Calculated properties

ordered Ge0.5Si0.5O2 in P2/c, monoclinic | DFT-PBE | a: 4.252 Å | b lattice parameter: 5.248 Å | c-axis length: 4.673 Å | ρ: 5.247 g cm⁻³ | mean nearest-neighbor separation: 1.802 Å | lattice parameter β (conventional cell): 91.42 deg
LiGdMo2O8 in P2/c | PBE+U | a: 5.035 Å | b lattice parameter: 6.036 Å | c-axis length: 11.00 Å | lattice parameter β (conventional cell): 113.3 deg